Simulation summary

Task: estimate the r2SCAN meta-GGA result for BaSrAgB2S6 (Cm).
Answer: average distance from Ba to its 14 nearest neighbors 3.480 Å and average distance from Sr to its 14 nearest neighbors 3.453 Å